Simulation summary

We ran HSE06 on monoclinic HgIn₄Te₃ (P2/c) and found that its density of states N(E) averaged over approximately EF ± 0.4 eV is 0.275 states/eV per atom.
We ran PBEsol on rhombohedral Co₆Ta₇ (R3̄m) (+0.5% (0001) biaxial strain) and found that its density of states N(E) averaged over approximately EF ± 0.4 eV is 1.029 states/eV per atom, its strain-induced change in total energy is 0.903 meV per atom and its mean biaxial stress (tension positive) is 2.237 GPa.
We ran r2SCAN+SOC on monoclinic Ag₄ScSr₂YZn₄ (C2/m) (under +1.12% shear between [001] and [010]) and found that its density of states N(E) averaged over approximately EF ± 0.4 eV is 0.709 states/eV per atom.
When cubic AuInNi₂ (Fm3̄m) is calculated with r2SCAN, the density of states N(E) averaged over approximately EF ± 0.4 eV is 0.602 states/eV per atom.